DFT results

PBEsol run on Ba2Sr3SnS6 in C2, No. 5 (remark: doubtful) finished: electron band mass = 0.44 m0
HSE06 run on MgCu2SiSTe3 in Cm (remark: doubtful) finished: electron band mass = 0.20 m0
LDA run on BeTl2SiTe4 in I-42m, No. 121 finished: electron band mass = 0.36 m0
LDA+SOC run on InAlSe3 in R3m, No. 160 finished: electron band mass = 0.11 m0
PBEsol run on Bi4Se3O4 in Amm2, No. 38 finished: electron band mass = 0.38 m0
vdW-DF3-opt2 run on Sr5CaO6 in C2/m, No. 12 (remark: doubtful) finished: electron band mass = 0.52 m0
rVV10 run on HfPt4S4Se6 in Cm, sheet, 1 layer finished: electron band mass = 0.53 m0
r2SCAN+rVV10 run on TiSnPtSe6 in P312, No. 149, freestanding sheet, 2 layers finished: electron band mass = 0.80 m0
PBEsol run on CsHg2TlTe2Se2 in C2, No. 5 finished: electron band mass = 0.29 m0
LAK run on InGaAl8As8Sb2 in Pm finished: electron band mass = 0.12 m0
SG4 run on Al6AsN5 in P31m finished: electron band mass = 0.26 m0
r2SCAN run on ordered Ba3Mo1.5W0.5O9 in R3, No. 146 finished: electron band mass = 3.72 m0